Calculated properties

formula, space group, theory, magnetic moment [μB per atom]
zinc difluoride (ZnF2), "Fm-3m, cubic", DFT (r2SCAN), 0.00
LuCBr, C2/m, r2SCAN+rVV10, 0.00